Relaxed structures from a DFT study of the aqueous cleavage of the Si-O bond of SiF3-OSi(OH)3 (a cluster model of SiO2) by OH⁻; 1 further explicit water

They can include metastable forms and fragments. Learned potentials proposed many of the starting structures.

The reactants' complex (3 F, 6 H, 6 O and 2 Si atoms, charge -1, singlet), relaxed in B3LYP-D4 in a continuum of water:
17
pbc="F F F"
O 2.915 -0.075 -1.318
Si 1.487 0.245 -0.552
O 1.566 0.631 0.97
O 0.781 1.323 -1.576
O 0.568 -1.173 -0.733
Si -0.549 -2.081 -0.105
F -0.388 -2.313 1.46
F -0.553 -3.524 -0.768
F -2.017 -1.504 -0.308
O -1.7 1.876 -0.528
O -0.773 1.251 1.958
H 3.597 -0.524 -0.799
H -1.141 0.459 2.377
H -0.131 1.589 -1.301
H -2.33 1.201 -0.823
H -1.484 1.633 0.41
H 0.151 0.984 1.634

The products' complex (3 F, 6 H, 6 O and 2 Si atoms, charge -1, singlet), relaxed in B3LYP-D4 in a continuum of water:
17
pbc="F F F"
O -0.729 -2.505 -0.076
Si -1.308 -1.203 -0.894
O -2.506 -1.844 -1.804
O -0.186 -0.548 -1.886
O -1.952 -0.084 0.111
Si 1.456 0.938 1.075
F 1.093 -0.727 1.088
F 1.841 2.598 1.081
F 2.651 0.665 2.161
O -0.101 1.239 1.618
O 1.78 0.811 -0.564
H 0.008 -2.279 0.518
H -2.999 -1.26 -2.399
H 0.564 -0.049 -1.477
H -0.306 2.179 1.737
H -1.339 0.424 0.698
H 2.033 1.644 -0.989

An intermediate (3 F, 6 H, 6 O and 2 Si atoms, charge -1, singlet), relaxed in B3LYP-D4 in a continuum of water:
17
pbc="F F F"
O -1.508 2.797 0.658
Si -0.382 1.651 0.348
O 0.176 1.079 1.769
O 0.743 2.487 -0.51
O -1.005 0.435 -0.543
Si -0.399 -0.849 -1.406
F -0.278 -0.696 -3.036
F -1.954 -1.504 -1.609
F 1.203 -0.24 -1.277
O 1.148 -1.443 1.837
O 0.129 -2.23 -0.613
H -2.195 2.604 1.313
H 0.555 0.16 1.807
H 1.349 1.92 -1.014
H 2.117 -1.446 1.804
H 0.862 -1.823 0.973
H -0.56 -2.902 -0.499

An intermediate (3 F, 6 H, 6 O and 2 Si atoms, charge -1, singlet), relaxed in B3LYP-D4 in a continuum of water:
17
pbc="F F F"
O -2.215 -1.073 -0.97
Si -1.024 0.009 -1.332
O -0.262 -0.812 -2.541
O -1.415 1.51 -1.568
O 0.045 0.002 0.004
Si 0.749 1.381 1.171
F 0.041 0.535 2.369
F 2.209 0.801 0.741
F 1.43 2.454 2.251
O -0.028 2.526 0.329
O 0.829 -2.387 0.676
H -2.851 -0.813 -0.287
H 0.466 -0.36 -2.992
H 0.476 -2.643 1.544
H -0.61 2.225 -0.454
H 1.794 -2.438 0.778
H 0.365 -0.917 0.282

An intermediate (3 F, 6 H, 6 O and 2 Si atoms, charge -1, singlet), relaxed in B3LYP-D4 in a continuum of water:
17
pbc="F F F"
O 0.178 3.06 -0.649
Si -0.391 1.959 0.433
O 0.764 1.573 1.539
O -1.607 2.823 1.12
O -0.923 0.597 -0.246
Si -0.218 -0.941 -0.503
F -0.911 -1.193 -2.019
F 1.18 -0.353 -1.258
F -1.487 -1.819 0.193
O 0.705 -1.073 0.966
O 0.601 -2.873 -0.924
H 0.91 2.782 -1.219
H 0.927 0.594 1.524
H 0.686 -3.041 -1.877
H 0.21 -1.526 1.663
H 1.497 -2.962 -0.561
H -2.12 2.393 1.819
